DFT results

Within PBEsol+U, O_i⁰ in monoclinic Pt3Ni5GeSi3 (Pm) (24-atom cell) is found to have a D(E) averaged from about 0.4 eV below to about 0.4 eV above EF of 0.259 states/eV per atom. Pt_Ni in tetragonal NiZrGeAs (P4/nmm) (1 in 8) was studied in r²SCAN, where its D(E) averaged from about 0.4 eV below to about 0.4 eV above EF equals 0.483 states/eV per atom, its spin polarisation in the vicinity of the Fermi level equals -31.03 % and its largest single-site spin moment (m_max) equals 0.480 Bohr magnetons. Ge substituting for Si (next to 4 Hf, 2 Si and 3 Zr) in HfZrSi2 (Amm2) (1 in 12) was studied in optB88-vdW, where its D(E) averaged from about 0.4 eV below to about 0.4 eV above EF equals 0.323 states/eV per atom. Within r²SCAN-L, a neutral Sc vacancy in ScHfPtPd (F-43m) (32-atom cell) is found to have a D(E) averaged from about 0.4 eV below to about 0.4 eV above EF of 0.709 states/eV per atom. Within OFR2, Mg_i⁰ in tetragonal Mg2AgGeTe4 (I-42m) (32-atom cell) is found to have a D(E) averaged from about 0.4 eV below to about 0.4 eV above EF of 0.168 states/eV per atom. C substituting for B in CaBSi (P-6m2) (12.5% C) was studied in GGA-PBEsol, where its D(E) averaged from about 0.4 eV below to about 0.4 eV above EF equals 0.327 states/eV per atom. Within optPBE-vdW, S_Sb (8-fold site) in monoclinic BaSnZnSb2 (Cc) (1 in 12) (remark: doubtful) is found to have a D(E) averaged from about 0.4 eV below to about 0.4 eV above EF of 0.210 states/eV per atom. Within r²SCAN, Ni_Co (4-fold site) in hexagonal dicobalt phosphide (1 in 18) (remark: doubtful) is found to have a D(E) averaged from about 0.4 eV below to about 0.4 eV above EF of 0.654 states/eV per atom, a spin polarisation in the vicinity of the Fermi level of -54.53 %, a total spin magnetic moment of the cell of 9.532 Bohr magnetons and a largest single-site spin moment (m_max) of 1.328 Bohr magnetons. Within LDA, monoclinic CaIrB (C2/m) is found to have a D(E) averaged from about 0.4 eV below to about 0.4 eV above EF of 0.291 states/eV per atom. A neutral Cu vacancy in HfCu2Al (P63/mmc) (32-atom cell) was studied in LDA, where its D(E) averaged from about 0.4 eV below to about 0.4 eV above EF equals 0.412 states/eV per atom. Within GGA-PBEsol, Ir_Ni in L12 Ni3Sn (1 in 24) is found to have a D(E) averaged from about 0.4 eV below to about 0.4 eV above EF of 0.885 states/eV per atom. Zn_Ga in orthorhombic ScIrGa (Pnma) (1 in 8) was studied in LDA, where its D(E) averaged from about 0.4 eV below to about 0.4 eV above EF equals 0.548 states/eV per atom. Within HISS+SOC, hexagonal BaGaGe (P-6m2) is found to have a D(E) averaged from about 0.4 eV below to about 0.4 eV above EF of 0.372 states/eV per atom. Within vdW-DF3-opt1, CuMo7N8 (P3m1) (close pair) is found to have a D(E) averaged from about 0.4 eV below to about 0.4 eV above EF of 0.380 states/eV per atom. Within v2-sregTM, MgPd4Sn2 (R-3m) is found to have a D(E) averaged from about 0.4 eV below to about 0.4 eV above EF of 0.472 states/eV per atom. Ta_Hf in cubic HfMoCr4 (F-43m) (1 in 4) was studied in r²SCAN, where its D(E) averaged from about 0.4 eV below to about 0.4 eV above EF equals 1.051 states/eV per atom. Within HSEsol, monoclinic NiFe (P2/m) is found to have a D(E) averaged from about 0.4 eV below to about 0.4 eV above EF of 0.423 states/eV per atom, a spin polarisation in the vicinity of the Fermi level of -46.91 % and a largest single-site spin moment (m_max) of 3.151 Bohr magnetons. In experiments on Fe0.5Ni0.5 (alloy, Fm-3m), the ordered moment is 2.54 μB (single crystal, for Fe, 300 K, disordered, neutron scattering). Within r²SCAN+SOC, Au_Pd (site 3 of 5) in cabriite (Pd2CuSn) (6.25% Au) is found to have a D(E) averaged from about 0.4 eV below to about 0.4 eV above EF of 0.449 states/eV per atom. Mo_Hf in orthorhombic HfNb2P (Cmcm) (1 in 6) was studied in r²SCAN, where its D(E) averaged from about 0.4 eV below to about 0.4 eV above EF equals 0.443 states/eV per atom. Co substituting for Rh (site 4 of 5) in Rh10GeAs4 (C2/m) (1 in 30) was studied in HSE, where its D(E) averaged from about 0.4 eV below to about 0.4 eV above EF equals 0.312 states/eV per atom. Within HSE, Cr_W⁰ in cubic WCrMn4 (F-43m) (24-atom cell) is found to have a D(E) averaged from about 0.4 eV below to about 0.4 eV above EF of 0.912 states/eV per atom. rhombohedral Au (gold) (R-3m) was studied in r²SCAN, where its D(E) averaged from about 0.4 eV below to about 0.4 eV above EF equals 0.260 states/eV per atom. Within LDA, Cu_Ru⁰ in rhombohedral Y2Ru3Cu (R-3m) (24-atom cell) is found to have a D(E) averaged from about 0.4 eV below to about 0.4 eV above EF of 0.915 states/eV per atom. As_O in cubic FeMoO4 (iron(II) molybdate) (F-43m) (1 in 16) was studied in GGA-PBEsol, where its D(E) averaged from about 0.4 eV below to about 0.4 eV above EF equals 0.404 states/eV per atom, its spin polarisation in the vicinity of the Fermi level equals -82.05 %, its total spin magnetic moment of the cell equals 17 Bohr magnetons and its largest single-site spin moment (m_max) equals 3.316 Bohr magnetons.